DFT results

We ran one-shot HSE06 on r²SCAN+rVV10 orbitals and geometries on a free-standing (010) film of 6 cation layers cut from monoclinic (P21/c) Hf0.5Zr0.5O2 (Hf and Zr in alternate planes, with 2 HF taken up on each face per 27 Å² cell) (remark: not checked against measurements; sensitive to the arrangement of H; the k-mesh can miss a band edge) and found that its VBM depth below the mean vacuum level of the two faces is 8.40 eV, its E_ea averaged over the two sides is 2.77 eV and its theoretical VBM–CBM gap (counting any surface states) is 5.63 eV. We ran HSE06 on r²SCAN+rVV10 geometries on a free-standing (001)-oriented anatase TiO2 film (I41/amd, 6 cation layers thick) (uncapped, lattice free to relax in plane, pre-relaxation areas) (remark: not checked against measurements; the k-mesh can miss a band edge) and found that its VBM depth below the mean vacuum level of the two faces is 8.32 eV, its E_ea averaged over the two sides is 4.22 eV and its theoretical VBM–CBM gap (counting any surface states) is 4.10 eV. When a slab model of the monoclinic HfO2 (100) surface (P21/c, free-standing, 6 cation layers) (-3% equibiaxial strain, adsorbate-free) is calculated with HSE06 on r²SCAN+rVV10 geometries (remark: this method missed its lab check; the k-mesh can miss a band edge), the average bulk-referenced IP of the two surfaces is 8.59 eV. We ran one-shot HSE06 on r²SCAN+rVV10 orbitals and geometries on an unsupported 8-cation-layer (101) slab cleaved from ferroelectric o-ZrO2 (Pca21) (P ∥ c, 3 H2O(ads) per face, 37 Å² cell) (remark: not checked against measurements; it may have no barrier to the lower form; sensitive to the arrangement of H; only metastable; the k-mesh can miss a band edge) and found that its ionization energy at the positive polar face is 5.17 eV, its E_vac − E_VBM at the negative polar surface is 7.65 eV, its electron affinity χ of the positively poled surface is 0.96 eV, its P− surface electron affinity is 3.45 eV and its theoretical VBM–CBM gap (counting any surface states) is 4.20 eV. We ran one-shot HSE06 on r²SCAN+rVV10 orbitals and geometries on a self-standing CeO2(110) film of 8 cationic layers derived from the bulk Fm-3m fluorite structure (with 1 adsorbed NH3 per face in a 42 Å² surface unit cell) (remark: not checked against measurements; sensitive to the arrangement of H; the k-mesh can miss a band edge) and found that its VBM depth below the mean vacuum level of the two faces is 5.13 eV. When a free-standing (001) nanosheet of β-Ga2O3 (C2/m) containing 3 layers of cations (Miller indices referred to a 12.2 × 3.0 × 5.8 Å cell, clean surface) is calculated with HSE06 on r²SCAN+rVV10 geometries (remark: this method missed its lab check; it may have no barrier to the lower form; only metastable; the k-mesh can miss a band edge), the ionisation energy I from bulk E_v at the face with higher E_vac is 9.14 eV and the ionisation energy I from bulk E_v at the face with lower E_vac is 9.01 eV. We ran one-shot HSE06 on r²SCAN+rVV10 orbitals and geometries on free-standing α-Al2O3 in the corundum structure (R-3c, (11-20) slab, thickness = 6 cation layers) (hkl in the 4.8 × 4.8 × 13.0 Å cell setting, 2 NH3/36 Å² adsorbed on each face) (remark: this method missed its lab check; sensitive to the arrangement of H; the k-mesh can miss a band edge) and found that its average bulk-referenced IP of the two surfaces is 6.33 eV. When an unsupported 6-cation-layer (001) slab cleaved from ferroelectric o-HfO2 (Pca21) (polar axis [001], 1×2 slab with 2 OH⁻ added to the positively poled face and 2 H⁺ to the negatively poled face, 1 Hf replaced by Mg and 1 O removed per 52 Å² cell, Mg in the outermost cation layer of the positively poled face) is calculated with r²SCAN+rVV10 (remark: not checked against measurements; sensitive to the arrangement of H; the k-mesh can miss a band edge), the ionization energy at the positive polar face is 6.46 eV, the E_vac − E_VBM at the negative polar surface is 5.62 eV, the electron affinity χ of the positively poled surface is 2.49 eV, the P− surface electron affinity is 1.65 eV and the theoretical VBM–CBM gap (counting any surface states) is 3.97 eV.